3C-carborundum (F$\bar{4}$3m, #216), substitutional vanadium on the Si site, lowest-energy configuration for each charge state / r²SCAN (remark: not checked against measurements) / minimum principal component of the elastic dipole tensor for q = 0 (positive = expansive) 4.5 eV / intermediate principal elastic dipole component, charge 0 (sign convention: positive = expansive) 4.5 eV / largest principal value of the elastic dipole tensor in charge state 0 (positive for lattice expansion) 7.0 eV
amorphous ternary oxide containing indium and gallium in a mole ratio of 2 to 1, O atom (bonded to 2 In and 1 Ga; 3.87 Å from the defect) at an O vacancy holding one H (charge -1; as H on metal; the missing O was bonded to 2 In and 2 Ga; nearest metals In at 1.9 Å, Ga at 2.1 Å, In at 2.2 Å, Ga at 2.3 Å and Ga at 3.4 Å) / LAK on r2SCAN geometries (remark: such values missed their lab check; a learned potential made the glass; it may ionize in a larger cell; metals trap two of the electrons, and in HSE06 such forms are almost never as stable as charge +1; includes a lasting rearrangement of the glass) / nuclear quadrupole coupling constant C_Q of ¹⁷O 1.92 MHz
amorphous In-Ga oxide (In:Ga = 3:1), In atom (bonded to 6 O; 3.10 Å from the defect) at interstitial H (charge -1; as a hydroxyl; nearest metals Ga at 2.3 Å, Ga at 2.4 Å, In at 2.8 Å, In at 3.0 Å and In at 3.1 Å) / r²SCAN (remark: such values missed their lab check, which had only other elements; a learned potential made the glass; it may ionize in a larger cell; metals trap two of the electrons, and in HSE06 such forms are almost never as stable as charge +1) / ¹¹⁵In NMR quadrupolar coupling parameter C_Q 93 MHz / quadrupolar asymmetry 0.76
loss of one H atom from adsorbed CHCHNH to the surface, forming CHCHN* and H*, on Al-terminated NiAl(100) / r2SCAN+rVV10//rev-vdW-DF2 (remark: the same calculation in rev-vdW-DF2 missed its lab check) / activation energy from the adsorbed reactant 1.48 eV
gas-phase dissociative ionization e⁻ + GaMe2(iPr-amd) → GaMe2 + iPr-amd⁺ (rearranged) + 2 e⁻, iPr-amd: N,N'-diisopropylacetamidinato / r2SCAN-D4//ωB97X-D3(BJ) (remark: not checked against measurements) / reaction threshold energy from thermochemistry at 0 K 9.77 eV
GaAs (F-43m), ordered alloy with Bi on 1 of 8 As sites, neutral Ga8As7Bi cell of symmetry F-43m, in tension along [111], other stresses relaxed / RPBE / true stress in tension at 1% strain 0.98 GPa / true stress in tension at 2.5% strain 2.42 GPa / true stress in tension at 5% strain 4.55 GPa / true stress in tension at 7.5% strain 6.29 GPa / true stress in tension at 10% strain 7.55 GPa / true stress in tension at 12.5% strain 8.24 GPa
hydroxylated bixbyite Y2O3(111), with 3.1 bridging OH per nm², O atom (in CHO2; bonded to C, and to Y of the surface) of reacted HCOOH (split into CHO2 (on Y) and H (on O)), coverage 0.52 per nm² / r2SCAN ΔSCF on r2SCAN+rVV10 geometries (remark: its lab check passed, but had no case like this; other products may be lower) / BE(O 1s) relative to E$_{vac}$ of the surface prior to adsorption (single-line experimental calibration) 536.28 eV / O 1s core-level shift with respect to the substrate line 3.39 eV / O 1s initial-state shift vs. the substrate line 1.97 eV / final-state (screening) contribution to the O 1s binding energy shift from the substrate line 1.42 eV
dissociation of adsorbed SiI$_2$OCH(CH$_3$)$_2$ into adsorbed CH$_3$CH(CH$_3$)O and SiI$_2$ on Si/Ti-terminated C54-TiSi$_2$(131) (axis setting a < b < c) / harmonic transition-state theory on r2SCAN+rVV10//rev-vdW-DF2 (remark: the same calculation in rev-vdW-DF2 missed its lab check on barriers; further bonds break past the saddle) / log10 of the rate constant of the forward reaction in s⁻¹ at 200 °C 6.5 / log10 of the rate constant of the forward reaction in s⁻¹ at 300 °C 7.6 / log10 of the rate constant of the forward reaction in s⁻¹ at 400 °C 8.4 / 300 °C reverse rate constant per site at unit coverages, log10(k/s⁻¹) 6.0
α-cristobalite SiO$_2$(101) slab with single (Q3) silanols at a coverage of 4.9 nm⁻², C atom (in C8H21N2Sn; bonded to 3 C and Sn) of the adsorbed product of the step O-H* + Sn(tBu)(NMe2)3 → O-Sn(tBu)(NMe2)2* + HNMe2, surface concentration Γ = 0.61 nm⁻² / HSE06 ΔSCF on r2SCAN+rVV10 geometries (remark: not checked against measurements; the product may have lower forms) / core-level C 1s binding-energy shift (relative to C bonded to 3 C and Sn in gaseous Sn(tBu)(NMe2)3) 0.76 eV
amorphous phase of In-Ga-Zn-O with 3:1:1 cation stoichiometry, O atom (neighbours In at 2.11 Å (which has 5 O), In at 2.16 Å (5 O), In at 2.26 Å (5 O), In at 2.52 Å (6 O)), non-defective cell, melt-quench realization 8, spectrum broadened by 1 eV, photon energies calibrated using the experimental ZnO peak / r2SCAN with half a core hole (remark: such values missed their lab check; a learned potential made the glass) / O K-edge absorption onset at a cross section of 0.25 Mb 530.92 eV / center of gravity of the O K-edge absorption from 528 to 548 eV 538.11 eV / energy of the 1st of 3 peaks in the oxygen K-edge X-ray absorption spectrum 532.7 eV / energy position of oxygen K-edge XANES peak 2 of 3 535.6 eV / oxygen K-edge NEXAFS peak position (3rd peak out of 3) 538.4 eV
Hacac adsorbed on Ni/Si-terminated NiSi(010) (axes b < a < c), Hacac: acetylacetone (enol) / optB88-vdW//rev-vdW-DF2 (remark: the same calculation in rev-vdW-DF2 missed its lab check on binding energies) / adsorption free energy in the harmonic approximation at 200 °C and 10 Pa -0.72 eV / adsorption free energy in the harmonic approximation at 300 °C and 10 Pa -0.40 eV / adsorption free energy in the harmonic approximation at 400 °C and 10 Pa -0.09 eV
BPSG dielectric containing three boron and two phosphorus atoms per 14 silicon atoms (represented by Si$_{28}$B$_6$P$_4$O$_{75}$), reaction Si-O + HBr → Si-Br + H-O of one molecule with one Si-O bond, at the bond site of the lowest-energy saddle point identified / PBE0-D3(BJ) on r2SCAN+rVV10 geometries (remark: barely checked against measurements; the glass is a bond-switching model; probably about 0.2 eV too low, to judge by coupled cluster on molecules; a higher saddle may lie on the way) / E$_{TS}$ − E(lowest state of the molecule beside the bond) 1.01 eV
beta-gallium sesquioxide (C2/m, #12), Mg$_\text{Ga}$-V$_\text{Ga}$, first Ga site 4-coordinate by O, mean 1.84 Å, second Ga site 4-coordinate by O, mean 1.84 Å, spin-only moments 1 μB (charge +1) and 2 μB (charge 0), charge 0 in a higher-lying local minimum / HISS (remark: the same atoms are lower as another defect; one charge is never the lowest (negative U); the pair isn't bound at some charges) / mass-weighted lattice relaxation ΔQ between the +1 and 0 charge states 4.28 amu^½ Å / largest shift in atomic position between the relaxed +1 and 0 charge states 0.65 angstrom
hafnium diffusion along the (10$\bar{1}$1)[1$\bar{2}$10] symmetric tilt grain boundary in hexagonal close-packed ruthenium / PBEsol (remark: the same calculation in r2SCAN missed its lab check) / E$_{seg}$ relative to the most stable bulk Ru site (negative = bound) -0.56 eV
all-amorphous HfO$_2$-on-InGaZnO$_4$ stack, In atom (bonded to 4 O at 2.03 to 2.12 Å; 4.8 Å from the defect's centre; 5.6 Å into the amorphous InGaZnO4 from the other interface) at an O vacancy with added 2 H (charge +4; 5.5 Å into the amorphous InGaZnO4 from the interface) in a stack / HSE06 ΔSCF (remark: atoms' shifts narrowly missed their lab check; one small model of the interface; includes a wider rearrangement of the stack; atoms move off their sites; the passivant doesn't stay bonded at the defect) / In 3d core-electron binding energy shift (ΔCEBE), zeroed at the interior average of the amorphous InGaZnO$_4$ film without the defect 1.07 eV
amorphous ternary oxide containing indium and zinc in a mole ratio of 5 to 1, O atom (bonded to 3 In and 1 Zn; 3.29 Å from the defect) at an O vacancy holding one H (charge +1; as H on metal; the missing O was bonded to 2 In and 2 Zn; nearest metals Zn at 1.9 Å, In at 2.2 Å, In at 2.3 Å, Zn at 2.7 Å and In at 3.8 Å) / r²SCAN (remark: such values missed their lab check; a learned potential made the glass; the sign means little, as η is near 1) / nuclear quadrupole coupling constant C_Q of ¹⁷O -2.78 MHz / quadrupolar asymmetry 0.91
hydroxylated hexagonal La$_2$O$_3$(0001) (10.0 OH/nm²), O atom (in C6H17N2OZr; bonded to H and Zr, and to La of the surface; accepting an H bond from O) of the adsorbed product of the step O-Zr(NEtMe)3* + H2O → O-Zr(NEtMe)2(OH)* + HNEtMe (earlier: Zr(NEtMe)4 binds at O-H and loses NEtMe as HNEtMe), surface concentration Γ = 0.83 nm⁻² / r2SCAN ΔSCF on r2SCAN+rVV10 geometries (remark: its lab check passed, but had no case like this; one of several forms of this termination; the surface is metastable, as it has a lower form; the product may have lower forms; a little less sure, as it converged slowly) / BE(O 1s) relative to E$_{vac}$ of the surface prior to adsorption (single-line experimental calibration) 535.05 eV
magnesium monoxide (MgO) (Fm$\bar{3}$m, #225), N$_\text{O}$, total magnetic moment 1 μB for q = 0 and 0 μB for q = -1 / DD-r2SCAN (remark: the carrier changes its orbital on the way; such barriers missed their lab check, and real ones can be far lower) / classical barrier for electron capture at charge state 0 (configuration-coordinate diagram) 2.33 eV / Marcus barrier for conduction-band electron capture by the 0 charge state 2.30 eV / Marcus barrier for hole capture in charge state -1 0.96 eV
6-atom Nb cluster on TiN(111) capped by 1 ML O occupying the N sites of the following layer, most stable flat-lying geometry / r2SCAN+rVV10 (remark: an idealized termination) / shortest intracluster Nb–Nb distance 2.32 angstrom / d$_{min}$ to surface O 2.04 angstrom / Bader net charge on the supported cluster (positive = electron-deficient) 3.24 e / net Hirshfeld spin moment of the cluster 0.1 μB / cluster–substrate binding energy excluding the relaxation of the detached cluster (positive = bound) 10.36 eV
Si(111), with one F on each top Si atom, after adsorbing 3.5 F per nm², 1.15 nm² cell / HSE06//r2SCAN+rVV10 (remark: a rebuilt layer, which a real surface needn't reach; r2SCAN+rVV10 missed its lab check on level shifts) / shift of the vacuum level from the unmodified surface, relative to the potential deep in the slab -0.29 eV
N_O-H complex near the a-HfO$_2$/a-In$_2$O$_3$ interface, 0.6 angstroms inside the In$_2$O$_3$ (amorphous) from interface 1 / r²SCAN (remark: one site in one model; includes a wider rearrangement of the stack; the passivant doesn't stay bonded at the defect; not checked against measurements) / energy required to remove the H atom to a free neutral atom at fixed defect charge +3 3.47 eV
reactant complex (RC) for the insertion reaction Nb(CH$_3$)$_3$Cl$_2$ + SiF$_2$ → Nb(SiClF$_2$)(CH$_3$)$_3$Cl in the gas phase, singlet state / ωB97X-D3(BJ) / entropy minus the summed entropies of the isolated reactants, all at 1 bar and 298 K -148.6 J/(mol K) / Hirshfeld charge of the first reactant fragment 0.10 e
amorphous phase of In-Ga-Zn-O with 2:3:1 cation stoichiometry, O atom (bonded to 2 In, 1 Ga and 1 Zn; 3.05 Å from the defect) at interstitial H (charge +1; as a hydroxyl; nearest metals Ga at 2.5 Å, In at 2.7 Å, In at 2.9 Å, Zn at 3.1 Å and Ga at 3.1 Å) / r²SCAN (remark: not checked against measurements; a learned potential made the glass; without the cell's charged background, about 0.2 eV higher per unit of positive charge; with the core hole its sign may differ) / initial-state O 1s core-level binding energy shift relative to the O average in the defect-free film 0.33 eV / initial-state O 1s core-level shift (CLS) from the same atom's binding energy in the pristine structure 0.14 eV
amorphous phase of In-Ga-Zn-O with 5:1:6 cation stoichiometry, O atom (bonded to 2 In and 2 Zn; 3.96 Å from the defect) at interstitial H (charge -1; as H on metal; nearest metals In at 1.9 Å, In at 2.1 Å, Zn at 2.7 Å, Zn at 2.9 Å and In at 3.1 Å) / r²SCAN (remark: not checked against measurements; a learned potential made the glass; usually not the lowest form at this charge; without the cell's charged background, about 0.2 eV higher per unit of positive charge; with the core hole its sign may differ) / initial-state O 1s core-level binding energy shift relative to the O average in the defect-free film -0.27 eV / initial-state O 1s core-level shift (CLS) from the same atom's binding energy in the pristine structure 0.09 eV